Simulation summary

compound, space group, method, theoretical band gap [eV]
Ta4NbN5, Amm2, DFT (LDA), 0.0